Calculations on TiW5Al2 (P-4m2) with PBEsol yield a mean atomic volume of 15.2 Å³/atom.
With r²SCAN, we obtain for an ordered In0.2Al0.8Sb(100) slab (I-4) (4.9 Å film) an ionisation energy of 4.71 eV.
Calculations on a P(O) center in ferroelectric LiNbO3 (1 in 24) with r²SCAN yield a lattice parameter a of 5.207 Å, a lattice parameter c of 14.06 Å, a mean dopant-site bond length (CN = 4) of 2.435 Å and a per-atom volume change ΔV/V_0 of 4.465 %.
With HSE06, we obtain for a SrPt2Zn4(001) slab (P4_2/mnm) (10.3 Å film) (remark: doubtful) a WF of 3.70 eV.
With HSE06, we obtain for a (11-20)-oriented slab of ScCuO2 (about 10 Å thick, with Al for the outermost Sc) an electron affinity (EA) of 2.38 eV.
Calculations on Ca substituting for Y (12-fold site) in Y3Cu4Si4 (C2/m) (1 in 9) with HSE06 yield an average DOS within approximately ±0.4 eV of the Fermi level of 0.209 states/eV per atom.
Calculations on a Ca(Ba) center (next to 12 Ag and 6 Au) in Ba2Au5Ag5 (Pmmm) (1 in 4) with MS-PBEl (remark: doubtful: it includes the strain energy of another functional's geometry) yield an energy of substitution of -0.04 eV.
With SG4, we obtain for a Ti3Ga(111) slab (Pm-3m) (9.2 Å film) a calculated energy gap of 0.00 eV.
With r²SCAN, we obtain for a La2IrPd(010) slab (P2_1/m) (8.7 Å film) an average DOS within approximately ±0.2 eV of the Fermi level of 0.676 states/eV per atom.
With LAK, we obtain for Y2SiS (I4_1/amd) a heat of formation of -1.57 eV/atom.
Calculations on TaRhCu2Ni2 (Imm2) with r²SCAN yield a calculated energy gap of 0.00 eV.
With HSE06, we obtain for the (110) surface of Ni5Ga4Al (P4/mmm) (4.1 Å film) a WF of 4.81 eV.